Q: What does rev-vdW-DF2 give for Ru in place of one Si atom 2.1 Å below the Ru/Si-terminated CsCl-type RuSi(110) surface?
A: The Ru height above the topmost atoms of the clean surface is -2.04 Å, the shift of Ru from its lattice site is 0.06 Å, the shortest distance from the Ru atom to another Ru atom is 2.51 Å, the nearest Ru–Si separation is 2.80 Å, the q_Bader(Ru) is 0.04 e and the max. host atom displacement is 0.14 Å.

Q: What does HSE06 on r²SCAN geometries give for a Ga atom (neighbours O at 1.85, 1.87, 1.88 and 1.89 Å; nearest metal Ga at 2.89 Å; 3.44 Å from the defect) at an O vacancy (charge +1; the missing O was bonded to 3 Ga; nearest metals Ga at 1.8 Å, Ga at 1.9 Å, Ga at 2.5 Å, Zn at 3.1 Å and Ga at 3.4 Å) in amorphous Ga-Zn oxide (Ga:Zn = 5:1) (remark: a learned potential made the glass; this form is never the stable one in HSE06)?
A: The s-orbital spin population in the atom's PAW sphere is 0.004 electrons, the p component of the local spin magnetization in the PAW sphere is 0.003 electrons and the nd↑ − nd↓ in the atom's PAW sphere is 0.001 electrons.

Task: estimate the optB86b-vdW on r²SCAN geometries result for Si_{i} diffusion in cubic hafnium nitride in #225 (remark: not checked against measurements).
Answer: migration energy for three-dimensional diffusion 3.11 eV, E_sol of Si at the highest saddle point (μ_Si = E_bulk) 10.50 eV, E_int − E_min, with E_int for the true interstitial and E_min for the lowest-energy form, on a host site 3.03 eV and migration barrier for purely interstitial diffusion, without occupying a host lattice site 0.60 eV

Task: estimate the harmonic transition-state theory on RPBE//rev-vdW-DF2 result for the reaction of adsorbed MoBr with adsorbed H to give adsorbed Mo and adsorbed HBr on the Si-terminated (110) surface of Mo3Si (remark: only an estimate, as no saddle converged).
Answer: log10 of the forward rate constant in s⁻¹ at 200 °C, per site at unit coverages -6.0, log10 of the forward rate constant in s⁻¹ at 300 °C, per site at unit coverages -2.4, log10 of the forward rate constant in s⁻¹ at 400 °C, per site at unit coverages 0.1 and log10 of the reverse rate coefficient in s⁻¹ per surface site at 300 °C, for unit coverages of the reacting species 13.1

Q: What does HSE06 on r²SCAN geometries give for an O atom (bonded to 3 In and 1 Zn; 3.14 Å from the defect) at an O vacancy holding one H (charge +1; as H on metal; the missing O was bonded to 4 In; nearest metals In at 2.2 Å, In at 2.3 Å, In at 2.5 Å, In at 2.7 Å and Zn at 2.9 Å) in a-InZnO (In:Zn = 5:1) (remark: such values missed their lab check; a learned potential made the glass)?
A: The ¹⁷O C_Q is 2.58 MHz.

Q: What does r²SCAN+rVV10 give for the reaction [C2H3O2]* + Hf(MeCp)2Me(OMe) → Me* + [C2H3O2]Hf(MeCp)2(OMe) (Hf(MeCp)2Me(OMe) = methoxo(methyl)bis(methylcyclopentadienyl)hafnium) at a full inhibitor layer of acetic acid (bound by AcOH + NH2* → C2H3O2* + NH3; 4.3 per nm²), less one molecule per cell, on a-Si3N4 slab terminated by NH2 (4.3 nm⁻²) and NH (4.3 nm⁻²) (surface cell area 1.16 nm²) (remark: not checked against measurements; its edge-sharing tetrahedra may be unusually reactive; one patch of a glass that a learned potential made; the slab has a lower form)?
A: The energy of the adsorbed products relative to the separated reactants is -1.49 eV and the E(separated products) − E(separated reactants) is -0.67 eV.

Task: estimate the r²SCAN with a full core hole result for an O atom (of a hydroxyl; neighbours Ga at 1.93 Å (which has 4 O), In at 2.23 Å (6 O); H at 0.980 Å; 0.98 Å from the defect) at interstitial H (charge +1; as a hydroxyl; nearest metals Ga at 2.5 Å, In at 2.7 Å, Ga at 2.9 Å, Ga at 3.2 Å and In at 3.2 Å) in a-InGaO (In:Ga = 3:1) (broadening width 1 eV, energies corrected to reproduce the experimental peak in ZnO) (remark: not checked against measurements; a learned potential made the glass).
Answer: absorption cross-section at the only O K-edge peak 1.49 Mb

Task: estimate the B2GP-PLYP-D3(BJ)//ωB97X-D3(BJ) result for the gas-phase dissociative ionization e⁻ + Zn(dmae) → Zn⁺ + dmae + 2 e⁻ (dmae: 2-dimethylaminoethoxo) (remark: not checked against measurements).
Answer: 0 K thermochemical limit for the reaction 11.10 eV

Q: What does transition-state theory on optB88-vdW//r²SCAN+rVV10 give for the reaction [C4H9O3P]H* + MoCl5 → [C4H9O3P]MoCl4* + HCl at a full inhibitor layer of butylphosphonic acid (bound by BuPO3H2 + OH* → PC4H10O3* + H2O; 3.4 per nm²), less one molecule per cell, on amorphous SiO2 with 4.1 OH per 100 Å² of surface (1.45 nm² periodic slab, gas held at 10 Pa) (remark: not checked against measurements; no saddle was found; one patch of a glass that a learned potential made; the products lie above the transition state; the slab has a lower form; with estimated vibrations)?
A: The log10 of the reactive sticking coefficient at 400 °C is 0.0.

Task: estimate the PBE0-D3(BJ)//ωB97X-D3(BJ) result for the gas-phase dissociative ionization e⁻ + BCl(OEt) → B(OEt)⁺ + Cl + 2 e⁻ (remark: not checked against measurements).
Answer: 0 K thermochemical limit for the reaction 12.02 eV

Task: estimate the rev-vdW-DF2 result for substitutional Bi on the W site in freestanding 2H-WS2 monolayer (remark: a lower bound, as the guest's own compounds aren't counted; not checked against measurements).
Answer: zero-charge defect formation energy, tungsten-rich growth conditions, solid Bi as reference phase 6.22 eV and zero-charge defect formation energy, sulfur-rich growth conditions, solid Bi as reference phase 3.73 eV

Q: What does RPBE//rev-vdW-DF2 give for CH3OH* → CH3O* + H* on W(110) (remark: not checked against measurements)?
A: The reaction energy at infinite separation of the adsorbed species is -1.22 eV.